Computed values

| Formula | Case | Functional | Remark | Result |
|---|---|---|---|---|
| HfO2(-111) (monoclinic, fluorinated, F coverage 18.3 nm⁻²) | Si atom (bonded to H and 3 C) of intact adsorbed SiHMe3, coverage 0.76 per nm² | PBEsol ΔSCF on r2SCAN+rVV10 geometries | not checked against measurements; the surface is metastable, as it has a lower form; a bond of the surface opens | core-level Si 2p3/2 binding-energy shift (relative to Si bonded to H and 3 C in gaseous SiHMe3) 0.36 eV |
| bare θ-TaN(0001), ending in Ta | Si atom (in C2H6Si; bonded to 2 C, and to 3 Ta of the surface) of reacted SiMe3Cl (split into C2H6Si (on Ta), CH3 (on Ta) and Cl (on Ta)), coverage 1.12 per nm² | PBEsol ΔSCF on r2SCAN+rVV10 geometries | not checked against measurements; the surface is metastable, as it has a lower form; other products may be lower | vacuum-referenced Si 2p3/2 binding-energy shift (work function of the adsorbate-free surface added) vs. Si bonded to 3 C and Cl in gas-phase trimethylsilyl chloride -2.25 eV |
| bare AlN(10-10) surface | Si atom (in H2ISi; bonded to 2 H and I, and to N of the surface) of reacted SiH2I2 (split into H2ISi (on Al and N) and I (on Al)), coverage 1.08 per nm² | r2SCAN ΔSCF on r2SCAN+rVV10 geometries | not checked against measurements; other products may be lower | Si 2p3/2 core-level shift relative to Si bonded to 2 H and 2 I in gas-phase SiH2I2 -1.66 eV; initial-state component of the Si 2p3/2 chemical shift with respect to silicon bonded to 2 hydrogen and 2 iodine atoms in gaseous SiH2I2 -0.60 eV; core-hole screening contribution to the Si 2p3/2 BE shift (referenced to Si with 2 H and 2 I bonded neighbors in SiH2I2 vapor) -1.06 eV |